According to DFT-PBEsol, the (110) facet of CoAg₃Zn₄ (space group P4/mmm) (10.1 Å slab) has a DOS within ~0.2 eV of EF of 0.501 states/eV per atom.
According to DFT-r2SCAN, Hf substituting for Zr in ZrCuAl (space group Imma) (25% Hf) has a cell length a of 5.097 Å, a unit cell dimension b of 5.235 Å, a c of 7.223 Å, an average of the 16 shortest interatomic distances from the doping site of 3.046 Å and a lattice volume change on a per-atom basis of -0.711 %.
At the DFT-PBEsol level, the (100) facet of HfNi₂Si₂ (space group P4/nmm) (3.7 Å slab) (remark: doubtful) shows a DOS within ~0.2 eV of EF of 0.648 states/eV per atom.
At the DFT-r2SCAN level, Pt₆Ga₈Ge (space group R3̄) shows a DOS within ~0.4 eV of EF of 0.205 states/eV per atom.
According to rMS-RPBEl, RhAl2 (space group P-62m) has a DOS within ~0.4 eV of EF of 0.291 states/eV per atom.
At the HSE12s level, a Ga-for-Al substitution (GaAl) (3-fold site) in Ba₂Sr₃Al₅Sn (space group P6̄m2) (sublattice concentration 1/20) (remark: doubtful) shows a DOS within ~0.4 eV of EF of 0.286 states/eV per atom.
According to DFT-HSE06, the (10-10) surface of Zr6ZnSb2 (space group P-62m) (6.6 Å film) has a DOS within ~0.2 eV of EF of 0.992 states/eV per atom.
According to DFT-PBEsol, a Rh-for-Ge substitution (RhGe) (site 2 of 2) in B35 FeGe (sublattice concentration 1/18) has a substitution energy E_sub of 0.98 eV.
At the DFT-r2SCAN level, a neutral H interstitial defect (Hᵢ) in Pb₂Sn₂SeTe₃ (space group R3̄m) (32-atom simulation cell, with respect to the elemental phases) shows a formation energy of 1.37 eV.
At the MS1 level, the (010) surface of Mg2Zn2Se3Te (space group Cm) (6.3 Å film) (remark: doubtful: it includes the strain energy of another functional's geometry) shows a surface energy σ of 0.41 J/m^2.
At the AM05 level, a Sn-for-P substitution (SnP) (3-fold site) in BaP₃ (space group C2/m) (sublattice concentration 1/24) (remark: doubtful) shows a net spin magnetisation per cell of 0.302 Bohr magnetons and a largest local magnetic moment (spin contribution) of 0.044 Bohr magnetons.
At the DFT-r2SCAN level, Ir₅Au (space group P2/m) shows a reflectance at 589 nm of 76.03 %, an optical constant n at 589 nm of 2.770 and an optical constant n at 193 nm of 1.016.
According to DFT-HSE06, the (101̄0) facet of BaTiV₂O₈ (space group P3̄m1) (4.8 Å slab) has a CBM depth below vacuum of 3.43 eV.
According to optB88-vdW, a neutral Zr monovacancy (VZr) (next to 3 Mg and 9 Zr) in Mg₃Zr₄ (space group P6₃/m) (in the zirconium-rich limit, using a cell of 28 atoms) (remark: doubtful: it includes the strain energy of another functional's geometry) has a formation energy of 2.33 eV.
According to DFT-r2SCAN, a (001)-cut slab of RuInO₄ (film thickness ~8 Å, plane indexed on the ordered lattice) (remark: not the ground state; doubtful) has an ionization potential (IP) of 5.86 eV.
According to DD-r2SCANH, a neutral O monovacancy (VO) (site 3 of 4) in MgNiP₂O₇ (space group C2) (calculated in a cell of 33 atoms) (remark: doubtful) has a calculated widest DOS gap near the Fermi level EF of 5.850 eV.
According to DFT-PBEsol, the (001) facet of SrPt₄Ga₂ (space group P4₂/mnm) (10.0 Å slab) has a workfunction of 4.29 eV.
According to r2SCAN+SOC, a Sc-for-Ti substitution (ScTi) (14-fold site) in Ti₁₀Sn₇ (space group P3̄1m) (sublattice concentration 1/20) has a DOS within ~0.4 eV of EF of 0.830 states/eV per atom.
At the DFT-HSE06 level, the (010) facet of Sc₃GaN₄ (space group C2/m) (4.7 Å slab) shows a calculated lowest direct band-gap energy E_dir of 1.478 eV.
According to PET-OMat-S (machine-learned potential), Hf₂ZrNi (space group P4/mmm) has a C44 of 52.81 GPa, a VRH Poisson's ratio of 0.337, a polycrystalline longitudinal sound velocity of 3.942 km s⁻¹, a transverse acoustic velocity vT in polycrystalline form of 1.953 km s⁻¹ and a ΘD (elastic) of 243.8 K.
According to optPBE-vdW, Mg2Hg4S2TeSe3 (space group P1) (remark: doubtful: it includes the strain energy of another functional's geometry) has a ΔHf of -0.50 eV atom⁻¹.
According to DFT-r2SCAN, the (100) surface of Mg2AgAlS4 (space group I-42m) (14.2 Å film) has a CBM depth below vacuum of 4.52 eV.
According to DFT-r2SCAN, MgMnZn₆ (space group Amm2) has a net magnetic moment μ of 0.40 μB per atom.
According to DFT-PBEsol, a Mo-for-Au substitution (MoAu) in fluorite-type AuAl₂ (x_Mo = 25%) has a DOS within ~0.4 eV of EF of 0.446 states/eV per atom.
At the DFT-r2SCAN level, a (110) film of YZr2Ga (about 8 Å thick (on the ordered crystal's own axes), with Ta for the outermost Zr) shows a DOS within ~0.2 eV of EF of 1.174 states/eV per atom.
At the DFT-PBEsol level, a Sb-for-Si substitution (SbSi) in IrNiSi (space group F4̄3m) (sublattice concentration 1/8) shows a DOS within ~0.4 eV of EF of 0.398 states/eV per atom.
According to r2SCAN+rVV10, a neutral Cu interstitial defect (Cuᵢ) in Pt₅SSe₄Te₅ (space group P3m1) (calculated in a cell of 45 atoms) has a DOS within ~0.4 eV of EF of 0.365 states/eV per atom.
At the PET-OMat-S (machine-learned potential) level, a neutral B monovacancy (VB) (site 1 of 2) in MgScCo₄B₄ (space group P4/mmm) (40-atom simulation cell, with respect to the elemental phases) shows a formation energy of 1.92 eV.
At the HISS level, the (010) surface of CsTlCu2Cl4 (space group I222) (7.9 Å film) shows a CBM depth below vacuum of 2.27 eV.
According to TM, the (101̄1) facet of Hf₅N₄ (space group R3̄m) (8.2 Å slab) (remark: doubtful: the cells may differ in a second way, such as a distortion that only some of them made, so their differences needn't come from the stated change) has a DOS within ~0.2 eV of EF of 0.431 states/eV per atom.
At the DFT-HSE06 level, LaPSe (space group Pnma) shows a calculated band-gap energy of 0.38 eV.
According to r2SCAN+D3(BJ), an atomically thin sheet of Hf₂SnS₆ (space group P3̄1m) (1L) has an ionization potential (IP) of 6.94 eV.